Calculated properties

LaKCl4 [P4/mmm, no. 123] by DFT-HSE06 → computed smallest valence-to-conduction band gap at the same k-point 5.637 eV, GH 14.02 GPa, modulus of elasticity (Hill average) 36.20 GPa, C11 59.80 GPa, C12 31.45 GPa, C13 12.72 GPa
Ag6Ge2O7 [P21], +1% uniaxial strain along [001] by HISS → computed smallest valence-to-conduction band gap at the same k-point 2.146 eV
ScK3F6 [I4/m, no. 87] by r2SCAN0 → computed smallest valence-to-conduction band gap at the same k-point 9.928 eV
C16H11BrO [P21/c, no. 14], at 1.5 GPa by DFT (LDA) → computed smallest valence-to-conduction band gap at the same k-point 1.845 eV
OsKCsO4 [I-4, no. 82], on the lattice of CsRbOsO4 by SOGGA11-X → computed smallest valence-to-conduction band gap at the same k-point 4.578 eV
HgAu2SiS3Se [Cm, no. 8], on the lattice of Ag2HgSiS3Se by evGW0@r2SCAN → computed smallest valence-to-conduction band gap at the same k-point 1.195 eV
BaCF [C2/m, no. 12], +4.5% shear strain between [100] and [010] by mBJ → computed smallest valence-to-conduction band gap at the same k-point 4.997 eV
BiAcK2Se4 [P2/m, no. 10] by DFT-PBEsol → computed smallest valence-to-conduction band gap at the same k-point 1.874 eV
antimony pentachloride (SbCl5) [P21/c, no. 14], at 2 GPa by HISS → computed smallest valence-to-conduction band gap at the same k-point 3.578 eV, mh* (harmonic average over directions) 2.015 m_e
C9Fe3O9Te2 [P-1] by B1WC → computed smallest valence-to-conduction band gap at the same k-point 2.863 eV
NbLiSe3 [R-3, no. 148] by DFT-r2SCAN → computed smallest valence-to-conduction band gap at the same k-point 1.026 eV
Sc2Se3 [Fddd], +3% uniaxial strain along [001], other dimensions held by BEEF-vdW → computed smallest valence-to-conduction band gap at the same k-point 0.803 eV [experimental value: unstrained Sc2Se3 (Fddd): band gap = 2.13 eV]
Ga2B4As3Sb3 [P3m1, no. 156] by DFT-HSE06 → computed smallest valence-to-conduction band gap at the same k-point 0.931 eV, mh* (harmonic average over directions) 0.218 m_e
palmierite-type Nb2Ba3O8 by PBEsol0 → computed smallest valence-to-conduction band gap at the same k-point 6.827 eV
C4H9NO4Te [Pc, no. 7] by RS-DDH → computed smallest valence-to-conduction band gap at the same k-point 6.030 eV
SnGe [P21, no. 4] by DFT-r2SCAN → computed smallest valence-to-conduction band gap at the same k-point 0.365 eV